DFT results

compound; space group; case; measured; method; remark; result
half-Heusler HfPtGe; -; -; -; PBEsol; -; "hole mass (harmonic mean over directions) 0.324 m_e; shear modulus (Hill average) 65.98 GPa; Young's modulus (Hill average) 174.6 GPa; elastic constant C11 226.6 GPa; elastic constant C12 133.3 GPa"
rhombohedral LaAlO3; R-3c; Sr substituting for La, 1 in 8; -; PBEsol; -; substitution energy 3.46 eV
monoclinic RuNi₂Cu₂; C2/m; -; -; SevenNet-l3i5 (machine-learned potential); -; lowest optical phonon at the zone centre (negative if imaginary) 136.4 cm⁻¹
monoclinic Pb₆S₅Se; P2/m; indium on the lead site (In_Pb) (site 1 of 4), substituted fraction x = 1/12; -; optB88-vdW; -; "theoretical widest gap near the Fermi level 0.366 eV; theoretical gap between filled and empty levels 0.000 eV"
scheelite-type PbWO4; I41/a; -; -; PBEsol; -; highest zone-centre vibration of the computed cell 894.6 cm⁻¹
monoclinic cobalt monogermanide(100) slab; C2/m; t_film = 5.8 Å; -; optB86b-vdW; doubtful: it includes the strain energy of another functional's geometry; surface energy 1.98 J/m²
rhombohedral MnBi₂Te₄; R-3m; free-standing 2D crystal, 1-layer; -; PBE+D3(BJ); not the ground state; "mean distance to the nearest neighbour 2.967 Å; height between the outermost atoms 10.84 Å; lattice constant a 4.262 Å"
monoclinic Bi₃SbTe₆; Cm; free-standing 2D crystal, 1-layer; -; PBEsol+D3(BJ); -; cleavage energy 0.81 J/m²
hexagonal TaWS₂Se₂; P-6m2; bromine on the sulfur site (Br_S), substituted fraction x = 1/8; -; PBE+D3(BJ); -; substitution energy 1.34 eV
tetragonal Hf₂GeSiO₈; I-4; zirconium on the hafnium site (Zr_Hf) (site 1 of 2), substituted fraction x = 1/4; -; PBEsol; -; "lattice constant a 4.785 Å; lattice constant c 10.43 Å; mean distance from the doped site to its 8 nearest neighbours 2.200 Å; change in volume per atom 0.499 %"
Cs2PdI6; I4/mmm; (100) surface, 4.6 Å film; -; PBEsol; doubtful: it includes the strain energy of another functional's geometry; surface energy 0.14 J/m²
SnO2; P3121; (0001) surface, 6.3 Å film; SnO2 (P42/mnm): ionisation energy 7.9 eV; PBE; -; ionization potential 7.95 eV